First-principles data

[DFT-PBE] cubic MoC [Fm-3m]: total magnetic moment per atom = 0.0 μ_B/atom
[r2SCANh] Pb2ZrTiO6 [P4mm]: total magnetic moment per atom = 0.0 μ_B/atom